compound; case; functional; remark; ¹⁷O quadrupole coupling constant (C_Q) [MHz]
InGaZnO₄ (amorphous, low density, 5.53 g/cm³); "O atom (bonded to 1 In, 1 Ga and 1 Zn; to 1 In, 1 Ga and 2 Zn without the defect; 2.33 Å from the defect) at an O vacancy holding one H (charge +1; as H on metal; the missing O was bonded to 1 In, 2 Ga and 1 Zn; nearest metals Ga at 1.7 Å, In at 2.5 Å, Ga at 2.6 Å, Zn at 2.7 Å and Ga at 3.4 Å)"; LAK on r2SCAN geometries; "such values missed their lab check; a learned potential made the glass"; 5.96